DFT results

r²SCAN on HSE06 geometries predicts that Mg on Si's site next to O on C's site in 4H-SiC [P63mc] (4H polytype, charge +1, spin 1/2, on the hexagonal site of C and the quasi-cubic site of Si, about C1 symmetry, nucleus: Mg with 3 C at 2.05 to 2.16 Å and 1 O at 2.09 Å, part of the defect, 2.16 Å from the atom with the most spin) (remark: the isotropic part lacks core polarization) has an isotropic hyperfine constant a(²⁵Mg) of 5.33 MHz and a ²⁵Mg axial hyperfine parameter b (A∥ = a + 2b) of -3.26 MHz.
DD-PBE0 on HSE06 geometries predicts that Mg on C's site next to Sn on C's site in C [Fd-3m] (charge +2, spin 1, about C3v symmetry, nucleus: Mg with 9 C at 1.82 to 2.05 Å and 1 Sn at 2.25 Å, part of the defect, 3.73 Å from the atom with the most spin) (remark: probably depends on the cell's size; the isotropic part lacks core polarization) has an isotropic hyperfine constant a(²⁵Mg) of 1.45 MHz and a ²⁵Mg axial hyperfine parameter b (A∥ = a + 2b) of 0.54 MHz.
HSE06 gives the Mg(Ga)-Sn(Ga) complex in beta-Ga2O3 (charge +1, spin 1/2, on the Ga site with 6 O at a mean 2.00 Å and the Ga site with 6 O at a mean 2.00 Å, about C1 symmetry, nucleus: Mg with 6 O at 1.98 to 2.12 Å, part of the defect, 2.12 Å from the atom with the most spin) (remark: the isotropic part lacks core polarization) an isotropic hyperfine constant a(²⁵Mg) of 2.08 MHz and a ²⁵Mg axial hyperfine parameter b (A∥ = a + 2b) of -0.29 MHz.
PBEsol on HSE06 geometries gives the Mg(In)-N(O) complex in bixbyite In2O3 [Ia-3, cubic] (charge +1, spin 1/2, on the In site with 6 O at a mean 2.19 Å, about C1 symmetry, nucleus: Mg with 5 O at 2.02 to 2.12 Å and 1 N at 2.34 Å, part of the defect, 2.34 Å from the atom with the most spin) (remark: the isotropic part lacks core polarization) an isotropic hyperfine constant a(²⁵Mg) of 2.61 MHz and a ²⁵Mg axial hyperfine parameter b (A∥ = a + 2b) of -0.24 MHz.